DFT results

When monoclinic CuMg(SeO4)2 (P2_1/c) (T = 300 K) is calculated with DFT-r2SCAN, the lattice thermal conductivity along the a axis is 4.2 W/m·K, the LTC along the b-axis is 4.4 W/m·K and the κL along c is 4.9 W/m·K.
When rhombohedral Mn3PdO8 (R-3m) (T = 600 K) is calculated with r2SCAN+U+rVV10, the κph is 35 W/m·K, the phonon thermal conductivity of the isotopically pure crystal is 35 W/m·K, the lattice thermal conductivity at a crystallite size of 100 nm is 22 W/m·K, the lattice contribution to the thermal diffusivity is 10 mm²/s, the CV is 3.49 MJ/(m³ K) and the heat-capacity-weighted phonon–phonon linewidth in per cent of frequency is 0.78.
When ZnSb2O6 (P42/mnm) (at 600 K) is calculated with DFT-r2SCAN, the κph is 8.8 W/m·K, the phonon thermal conductivity of the isotopically pure crystal is 8.9 W/m·K, the lattice thermal conductivity at a crystallite size of 100 nm is 6.2 W/m·K, the lattice contribution to the thermal diffusivity is 2.6 mm²/s, the CV is 3.35 MJ/(m³ K) and the heat-capacity-weighted phonon–phonon linewidth in per cent of frequency is 2.5.
We ran DFT-r2SCAN on tetragonal In2WO6 (P4_2/mnm) (T = 600 K) and found that its lattice thermal conductivity along the a axis is 5.5 W/m·K, its LTC along the b-axis is 5.5 W/m·K and its κL along c is 5.7 W/m·K.